Computed values

compound; symmetry; case; method; remark; result
rhodium monoboride; P6_3/mmc; (0001) top surface, current in that plane and perpendicular to [11-20], single crystal with fully diffuse surfaces; r2SCAN + a Boltzmann size-effect model; "not checked against measurements; its bulk resistivity comes from a calculation that missed its lab check"; "film resistivity ρ at t = 5 nm, T = 295 K 24.5 micro-ohm cm; film resistivity ρ at t = 10 nm, T = 295 K 17.5 micro-ohm cm; film resistivity ρ at t = 20 nm, T = 295 K 13.4 micro-ohm cm"
epsilon1-copper germanide; Pmmn; averaged over orientations, single crystal with fully diffuse surfaces, with the a axis shorter than b; RPBE + a Boltzmann size-effect model; "not checked against measurements; its bulk resistivity comes from a calculation that missed its lab check"; "film resistivity ρ at t = 5 nm, T = 295 K 19.3 micro-ohm cm; film resistivity ρ at t = 10 nm, T = 295 K 14.6 micro-ohm cm; film resistivity ρ at t = 20 nm, T = 295 K 12.0 micro-ohm cm; film resistivity ρ at t = 50 nm, T = 295 K 10.5 micro-ohm cm"
Al4Ca; I4/mmm; (111) top surface, current along [1-10], single crystal with fully diffuse surfaces; r2SCAN + a Boltzmann size-effect model; "not checked against measurements; its bulk resistivity comes from a calculation that missed its lab check"; "film resistivity ρ at t = 5 nm, T = 295 K 35.1 micro-ohm cm; film resistivity ρ at t = 10 nm, T = 295 K 26.5 micro-ohm cm; film resistivity ρ at t = 20 nm, T = 295 K 22.0 micro-ohm cm"
Cu; Fm-3m; averaged over orientations, single crystal with fully diffuse surfaces; r2SCAN + a Boltzmann size-effect model; -; "film resistivity ρ at t = 5 nm, T = 295 K 7.07 micro-ohm cm; film resistivity ρ at t = 10 nm, T = 295 K 4.60 micro-ohm cm; film resistivity ρ at t = 20 nm, T = 295 K 3.21 micro-ohm cm; film resistivity ρ at t = 50 nm, T = 295 K 2.28 micro-ohm cm"
Pd2Be; I4/mmm; averaged over orientations, single crystal with fully diffuse surfaces; r2SCAN + a Boltzmann size-effect model; "not checked against measurements; its bulk resistivity comes from a calculation that missed its lab check"; "film resistivity ρ at t = 5 nm, T = 295 K 11.6 micro-ohm cm; film resistivity ρ at t = 10 nm, T = 295 K 7.92 micro-ohm cm; film resistivity ρ at t = 20 nm, T = 295 K 5.82 micro-ohm cm; film resistivity ρ at t = 50 nm, T = 295 K 4.42 micro-ohm cm"
AlB2-type ScB2; P6/mmm; (10-10) top surface, current along [-12-10], single crystal with fully diffuse surfaces; r2SCAN + a Boltzmann size-effect model; "not checked against measurements; its bulk resistivity comes from a calculation that missed its lab check"; "film resistivity ρ at t = 5 nm, T = 295 K 17.7 micro-ohm cm; film resistivity ρ at t = 10 nm, T = 295 K 13.1 micro-ohm cm; film resistivity ρ at t = 20 nm, T = 295 K 10.6 micro-ohm cm"
CaF2-type cobalt disilicide; -; (111) top surface, current along [10-1], single crystal with fully diffuse surfaces; r2SCAN + a Boltzmann size-effect model; "not checked against measurements; its bulk resistivity comes from a calculation that missed its lab check"; "film resistivity ρ at t = 5 nm, T = 295 K 19.0 micro-ohm cm; film resistivity ρ at t = 10 nm, T = 295 K 13.8 micro-ohm cm; film resistivity ρ at t = 20 nm, T = 295 K 11.1 micro-ohm cm"
Li5Ni3N3; P-62m; (10-10) top surface, current in that plane and perpendicular to [0001], single crystal with fully diffuse surfaces; r2SCAN + a Boltzmann size-effect model; "not checked against measurements; its bulk resistivity comes from a calculation that missed its lab check"; "film resistivity ρ at t = 5 nm, T = 295 K 92.4 micro-ohm cm; film resistivity ρ at t = 10 nm, T = 295 K 73.9 micro-ohm cm; film resistivity ρ at t = 20 nm, T = 295 K 62.6 micro-ohm cm"
CsCl-type LiPb; -; (110) top surface, current along [001], single crystal with fully diffuse surfaces; PBEsol + a Boltzmann size-effect model; "not checked against measurements; its bulk resistivity comes from a calculation that missed its lab check; the phonons aren't converged; the lattice has imaginary phonons at 295 K in one or more functionals"; "film resistivity ρ at t = 5 nm, T = 295 K 16.5 micro-ohm cm; film resistivity ρ at t = 10 nm, T = 295 K 14.6 micro-ohm cm; film resistivity ρ at t = 20 nm, T = 295 K 13.6 micro-ohm cm"
HfRuP; P-62m; (11-20) top surface, current along [0001], single crystal with fully diffuse surfaces; PBEsol + a Boltzmann size-effect model; "not checked against measurements; its bulk resistivity comes from a calculation that missed its lab check; the lattice has imaginary phonons at 295 K in one or more functionals; the mean free path is too short for Boltzmann transport to be reliable"; "film resistivity ρ at t = 5 nm, T = 295 K 80.8 micro-ohm cm; film resistivity ρ at t = 10 nm, T = 295 K 79.2 micro-ohm cm; film resistivity ρ at t = 20 nm, T = 295 K 78.4 micro-ohm cm"
Ni5Al3; Cmmm; (010) top surface, current in that plane and perpendicular to [001], single crystal with fully diffuse surfaces, with the a axis shorter than b; r2SCAN + a Boltzmann size-effect model; "not checked against measurements; its bulk resistivity comes from a calculation that missed its lab check"; "film resistivity ρ at t = 5 nm, T = 295 K 18.6 micro-ohm cm; film resistivity ρ at t = 10 nm, T = 295 K 15.0 micro-ohm cm; film resistivity ρ at t = 20 nm, T = 295 K 12.9 micro-ohm cm"
NiAs-type IrSn; P6_3/mmc; (11-20) top surface, current in that plane and perpendicular to [0001], single crystal with fully diffuse surfaces; r2SCAN + a Boltzmann size-effect model; "not checked against measurements; its bulk resistivity comes from a calculation that missed its lab check"; "film resistivity ρ at t = 5 nm, T = 295 K 15.4 micro-ohm cm; film resistivity ρ at t = 10 nm, T = 295 K 12.1 micro-ohm cm; film resistivity ρ at t = 20 nm, T = 295 K 10.2 micro-ohm cm"